Simulation summary

LAK on r2SCAN+rVV10 geometries run on HfS2 (P-3m1) with Re on 4.17% of the Hf sites (6.2×10²⁰ cm⁻³), bulk layered crystal, periodic array of neutral dopants, at the undoped r2SCAN+rVV10 lattice, no spin-orbit coupling (remark: not checked against measurements) finished: band centre of the lowest spin-minority Re d band within the conduction band, measured from the valence band maximum = 1.75 eV, bottom of the lowest minority-spin Re d level in the conduction band, above the valence band edge = 1.65 eV, upper edge of the lowest minority-spin Re d band in the conduction band, above the VBM = 1.83 eV, filling of the lowest minority-spin Re d level in the conduction band = 0.0 %, Re site-projected fraction of the lowest minority-channel Re d-like CB state = 37 %
TASK on r2SCAN geometries run on β-Ga₂O₃ (C2/m) with 4.17% Re occupancy of the Ga sublattice (N_Re = 1.6×10²¹ cm⁻³), periodic neutral impurity centers of C1h symmetry, 6 O in the first coordination shell, pristine r2SCAN lattice vectors, non-SOC calculation (remark: not checked against measurements; dopant states pin the Fermi level, so the carrier count is an estimate) finished: band centre of the lowest spin-minority Re d band within the conduction band, measured from the valence band maximum = 4.25 eV, bottom of the lowest minority-spin Re d level in the conduction band, above the valence band edge = 4.18 eV, upper edge of the lowest minority-spin Re d band in the conduction band, above the VBM = 4.29 eV, filling of the lowest minority-spin Re d level in the conduction band = 97 %, Re site-projected fraction of the lowest minority-channel Re d-like CB state = 83 %